Simulation summary

transition-state theory on RPBE with r2SCAN+rVV10's prefactor run on Cu/Cu(111), single adatom at an A-type step with alternating Cu and Si edge atoms (remark: the same calculation in r2SCAN+rVV10 missed its lab check on barriers; the added element's arrangement is assumed; the prefactor is assumed, and may be tenfold off; only a scale, as the barrier is under 3 kT) finished: step-edge exchange rate per path for adatom descent at 400 °C = 1e+11 s⁻¹
transition-state theory on r2SCAN+rVV10 with PBEsol's prefactor run on a single Rh adatom at an A step (with a square microfacet), with Ni in every second site of its edge, of Rh(111) (remark: this method missed its lab check on barriers; the slab's magnetism may be an artefact; the added element's arrangement is assumed; the prefactor is assumed, and may be tenfold off) finished: step-edge exchange rate per path for adatom descent at 25 °C = 2.2e+09 s⁻¹, step-edge exchange rate per path for adatom descent at 100 °C = 9e+09 s⁻¹, step-edge exchange rate per path for adatom descent at 250 °C = 4.5e+10 s⁻¹, step-edge exchange rate per path for adatom descent at 400 °C = 1.1e+11 s⁻¹
transition-state theory on RPBE with r2SCAN+rVV10's prefactor run on a single Rh adatom at a close-packed step of Ir(100) (remark: the same calculation in r2SCAN+rVV10 missed its lab check on barriers; the prefactor is assumed, and may be tenfold off) finished: step-edge exchange rate per path for adatom descent at 25 °C = 1.4e-12 s⁻¹, step-edge exchange rate per path for adatom descent at 100 °C = 1.1e-07 s⁻¹, step-edge exchange rate per path for adatom descent at 250 °C = 0.040 s⁻¹, step-edge exchange rate per path for adatom descent at 400 °C = 49 s⁻¹